DFT results

Task: estimate the r²SCAN result for TaNb2W5 (I4/mmm).
Answer: calculated bandgap 0.00 eV

Q: What does r²SCAN give for ScBa₂O₄ (I4/mmm)?
A: The volume scaling exponent of the magnetic moment is 0.31 and the bulk modulus −V(∂P/∂V) is 96.3 GPa.